Formula	Case	Theory	Remark	Stable charge with the Fermi level at the VBM of GaN [e]	Stable charge with the Fermi level at the CBM of GaN [e]
N vacancy close to the Si3N4/GaN interface for the two polar orientations of GaN	5.1 Å into the amorphous Si3N4 from interface 1, the Ga face, (0001), of GaN against Si3N4	DFT-r2SCAN	one site in one model; shallow levels aren't counted; includes a wider rearrangement of the stack; its rebonding leaves an atom further out short of a bond	3	0.00
O vacancy plus F close to the interface between SiO2 and a polar face of GaN	1.2 Å into the amorphous SiO2 from interface 1, the Ga face, (0001), of GaN against SiO2	HISS	one site in one model; shallow levels aren't counted; includes a wider rearrangement of the stack	1	-1